DFT results

Within GGA-PBEsol, tetragonal Co3Cu5 (#99) is found to have an electronic density of states near the Fermi level (within about 0.2 eV) of 0.748 states/eV per atom, a spin polarization near EF of -56.88 % and a largest on-site spin moment of 1.611 μ_B. Within HISS, beta-NiZn (#221) is found to have an electronic density of states near the Fermi level (within about 0.2 eV) of 0.425 states/eV per atom and an average band velocity magnitude at EF of 6.537 10⁵ m/s. Within BEEF-vdW, orthorhombic Ti2NbPt3 (#38) is found to have an electronic density of states near the Fermi level (within about 0.2 eV) of 0.845 states/eV per atom. Within HSE12s, tetragonal Sc3Ni2Hg (#123) is found to have an electronic density of states near the Fermi level (within about 0.2 eV) of 0.536 states/eV per atom. Within WC, Ir2Al3 (I4/mmm) is found to have an electronic density of states near the Fermi level (within about 0.2 eV) of 0.601 states/eV per atom. trigonal Ni2Cu (#164) (biaxially strained by -1.5% in the (0001) plane) was studied in LDA (VWN), where its electronic density of states near the Fermi level (within about 0.2 eV) equals 1.339 states/eV per atom, its average band velocity magnitude at EF equals 2.501 10⁵ m/s, its spin polarization near EF equals -63.35 % and its largest on-site spin moment equals 0.441 μ_B. orthorhombic Ca2LaPt2PdGa3 (#38) was studied in r2SCAN meta-GGA, where its electronic density of states near the Fermi level (within about 0.2 eV) equals 0.484 states/eV per atom. Within GGA-PBEsol, monoclinic Ni3Sn4 (#12) (remark: doubtful: the average over energy may be far from the value at the Fermi level itself, and can even change the other way) is found to have an electronic density of states near the Fermi level (within about 0.2 eV) of 0.403 states/eV per atom. tetragonal Pt3Ni4Cu (#139) was studied in HSE06 hybrid DFT, where its electronic density of states near the Fermi level (within about 0.2 eV) equals 0.395 states/eV per atom, its spin polarization near EF equals -36.42 % and its largest on-site spin moment equals 0.963 μ_B. tetragonal CoPd5Si3 (#119) was studied in vdW-DF-cx, where its electronic density of states near the Fermi level (within about 0.2 eV) equals 0.385 states/eV per atom. Within r2SCAN meta-GGA, CaMn2As2 (P-3m1) (remark: not the ground state) is found to have an electronic density of states near the Fermi level (within about 0.2 eV) of 0.300 states/eV per atom, a spin polarization near EF of -52.29 % and a largest on-site spin moment of 4.357 μ_B. tetragonal V2MoAl (#131) was studied in MS-PBEl, where its electronic density of states near the Fermi level (within about 0.2 eV) equals 1.362 states/eV per atom. monoclinic W2Ir3Co3 (#6) was studied in MS2, where its electronic density of states near the Fermi level (within about 0.2 eV) equals 0.416 states/eV per atom, its spin polarization near EF equals 23.81 % and its largest on-site spin moment equals 1.355 μ_B. Within WC, orthorhombic Ni3Se2 (#63) is found to have an electronic density of states near the Fermi level (within about 0.2 eV) of 0.785 states/eV per atom. RbCu4Bi3 (P4/mmm) was studied in GGA-PBEsol (remark: doubtful), where its electronic density of states near the Fermi level (within about 0.2 eV) equals 0.274 states/eV per atom. Ti2V2C3 (R3m) was studied in r2SCAN meta-GGA, where its electronic density of states near the Fermi level (within about 0.2 eV) equals 0.432 states/eV per atom. Within r²SCAN+SOC, orthorhombic Zr2AgAuZn4 (#38) is found to have an electronic density of states near the Fermi level (within about 0.2 eV) of 0.446 states/eV per atom. Within DFT-LDA, trigonal MoSnS2Te2 (#164) (remark: doubtful) is found to have an electronic density of states near the Fermi level (within about 0.2 eV) of 0.580 states/eV per atom. Within DFT-LDA, tetragonal KNi2S2 (#139) is found to have an electronic density of states near the Fermi level (within about 0.2 eV) of 1.107 states/eV per atom. cubic Laves phase YCo2 (Fd-3m) was studied in GGA-PBEsol, where its electronic density of states near the Fermi level (within about 0.2 eV) equals 1.301 states/eV per atom, its spin polarization near EF equals -46.63 % and its largest on-site spin moment equals 1.042 μ_B. Within DFT-LDA, orthorhombic HgSnS (#63) (at 2 gigapascals) is found to have an electronic density of states near the Fermi level (within about 0.2 eV) of 0.154 states/eV per atom. Within MS1, monoclinic InSbSTe2 (#8) (remark: doubtful: it relaxed to a cell whose proportions differ from the given one's by over 8%) is found to have an electronic density of states near the Fermi level (within about 0.2 eV) of 0.480 states/eV per atom. rhombohedral Bi3Se4 (#166) (uniaxial [0001] strain of +2%) was studied in rev-vdW-DF2, where its electronic density of states near the Fermi level (within about 0.2 eV) equals 0.423 states/eV per atom, its strain energy equals 0.723 meV/atom and its stress along the uniaxial loading direction (positive for tension) equals 0.390 GPa. Ti2Cr2N3 (I4/mmm) (+2.25% shear strain between [110] and [001]) was studied in r2SCAN meta-GGA, where its electronic density of states near the Fermi level (within about 0.2 eV) equals 0.585 states/eV per atom, its strain energy equals 2.071 meV/atom and its shearing stress (τ) equals 3.037 GPa. Within AM05, tetragonal NbRh2 (#139) is found to have an electronic density of states near the Fermi level (within about 0.2 eV) of 1.085 states/eV per atom and an average band velocity magnitude at EF of 4.428 10⁵ m/s. Within r2SCAN meta-GGA, TaWC2 (Imm2) (on the lattice of TaWN2) is found to have an electronic density of states near the Fermi level (within about 0.2 eV) of 0.576 states/eV per atom, a Hill shear modulus of 234.2 GPa, an aggregate Young's modulus Y (VRH) of 590.9 GPa, a ν (Hill average) of 0.262, a polycrystalline longitudinal sound velocity of 6.856 km s⁻¹ and a transverse acoustic velocity vT in polycrystalline form of 3.896 km s⁻¹. Within GGA-PBEsol, cubic Rb2AgNiF6 (#225) is found to have an electronic density of states near the Fermi level (within about 0.2 eV) of 0.158 states/eV per atom, a spin polarization near EF of 99.83 % and a largest on-site spin moment of 0.958 μ_B. Within r²SCAN+SOC, Ti4W5 (I4/mmm) is found to have an electronic density of states near the Fermi level (within about 0.2 eV) of 1.158 states/eV per atom. Within r2SCAN meta-GGA, hexagonal Sc3FeGa3Ge2 (#189) is found to have an electronic density of states near the Fermi level (within about 0.2 eV) of 0.241 states/eV per atom. Within r2SCAN meta-GGA, orthorhombic Mg4La2PtCd (#38) is found to have an electronic density of states near the Fermi level (within about 0.2 eV) of 0.591 states/eV per atom, a Hill shear modulus of 24.14 GPa, an aggregate Young's modulus Y (VRH) of 62.54 GPa, a ν (Hill average) of 0.295, a polycrystalline longitudinal sound velocity of 3.834 km s⁻¹ and a transverse acoustic velocity vT in polycrystalline form of 2.067 km s⁻¹. MgMnIrPt (F-43m) was studied in LDA (VWN) (remark: not the ground state), where its electronic density of states near the Fermi level (within about 0.2 eV) equals 0.653 states/eV per atom, its average band velocity magnitude at EF equals 2.223 10⁵ m/s, its spin polarization near EF equals 74.72 % and its largest on-site spin moment equals 3.429 μ_B. Within HSE06 hybrid DFT, orthorhombic TaNbNiAl5 (#25) is found to have an electronic density of states near the Fermi level (within about 0.2 eV) of 0.483 states/eV per atom.